DFT results

CH2N adsorbed on Al/Sc-terminated Al3Sc(111) / r2SCAN+rVV10//rev-vdW-DF2 (remark: the same calculation in rev-vdW-DF2 missed its lab check) / formation energy (gas-phase references: CH4, NH3, H2) 1.03 eV